Calculated properties

[r²SCAN] Na2GdTbO4 [I-4m2]: total magnetization excluding the 4f moments of terbium = 0.00 μB per formula unit